We ran PBEsol ΔSCF on r²SCAN geometries on an arsenic-on-gallium antisite defect complexed with a boron-on-gallium substitution in GaAs (charge 0, atom: As with 4 As at 2.53 to 2.67 Å, part of the defect) (remark: such values missed their lab check; one k-point can split like atoms by about 0.3 eV; less sure, as charge may have moved towards the hole) and found that its As 3d core-level shift relative to the perfect crystal is 0.71 eV.

When an As atom (bonded to 2 Ga at 2.40 to 2.42 Å and 1 Al at 2.68 Å; 0.0 Å from the defect's centre; 0.7 Å into the GaAs from the interface) at an As dangling bond (backed by two Ga and one Al) (charge -1; 0.7 Å into the GaAs from the interface) in a stack of Al2O3 on As-terminated GaAs(001) is calculated with PBEsol ΔSCF on HSE06 geometries (remark: atoms' shifts narrowly missed their lab check; one small model of the interface), the ΔBE (As 3d, same atom, with defect minus without) is -0.92 eV, the initial-state term of ΔEB(As 3d) relative to the same atom in the defect-free model is -0.69 eV and the ΔEB^final(As 3d), screening term only, vs. the same atom without the defect is -0.23 eV.